* Ag5GaSn (space group C2/c): r2SCAN formation energy from the elements 0.0 eV atom⁻¹
* GaSi2Sb (space group I-42d), element: Si: r²SCAN+rVV10, harmonic lowest Γ-point optical phonon frequency (r2SCAN, negative if imaginary) 80 cm^-1, highest q = 0 phonon frequency from the analytic part of the r2SCAN dynamical matrix 396 cm^-1, lowest cell-doubling phonon frequency (r2SCAN, negative if imaginary) 62 cm^-1, frequency of the most unstable phonon mode from r2SCAN (negative, or 0 if all modes are stable) 0 cm^-1, maximum phonon energy ħω_max (r²SCAN) 397 cm^-1, r²SCAN mean phonon frequency 229 cm^-1
* CaGaN (space group P4/nmm): isotropic Eliashberg theory in r²SCAN isotropic Eliashberg T_c 0.0 K
* 9R lithium: r2SCAN ρ_calc 0.55 g/cm³, energy above the convex hull of competing phases -2 meV atom⁻¹, density of states at the Fermi level 0.46 per eV per atom; vs measured: Li (β, bcc, Im-3m): density 533 kg/m³
* (110)-oriented BaIr2In5 surface (space group Immm): r2SCAN E_vac − E_F 3.2 eV
* ordered W0.5Mo0.5O2 (space group P2_1/c): r²SCAN+U max. atomic moment 1.66 Bohr magnetons, magnetization 0.66 T, magnitude of the spin polarisation P at the Fermi energy 100 %, energy of the lowest non-ferromagnetic order relative to the ferromagnetic state 40 meV per magnetic atom
* CuMg2GaS4 (space group Pmn2_1): HSE06 calculated smallest direct gap 3.04 eV, calculated E_g (with SOC) 3.03 eV
* Ti2GeN (space group P6_3/mmc): r²SCAN with the coupling to phonons Sommerfeld constant γ from r2SCAN 6.65 mJ/(mol K²)
* lithium barium fluoride (space group Pm-3m), temperature: 300: Boltzmann equation in PET-MAD, on a structure that the potential relaxed and DFT didn't relative coherence contribution to the lattice thermal conductivity at 300 K (BTE, machine-learned potential) 8.00 %, four-phonon scattering fraction for heat-carrying phonons at 300 K (BTE, MLIP) 11.0 %, mean free path above which phonons carry half of the heat at 300 K (Boltzmann transport, machine-learned potential) 7.3 nm, aa component of the lattice thermal conductivity tensor at 300 K (phonon Boltzmann equation, ML interatomic potential) 3.74 W/m·K, κ_lat along the b axis at 300 K from the phonon Boltzmann equation with a machine-learned potential 3.74 W/m·K, κ_L,c(300 K) from MLIP + phonon BTE 3.74 W/m·K
* tetrapalladium sulfide (space group P-42_1c): r2SCAN lowest principal value of ρ_e-ph at 300 K from r2SCAN with any correction for spin-orbit interaction 50.17 μΩ cm
* Cu2MgGeTe4 (space group I-42m): HSE06 calculated smallest direct gap 0.95 eV
* (101)-oriented SmCuSb2 surface (space group P4/nmm): r2SCAN E_vac − E_F 4.5 eV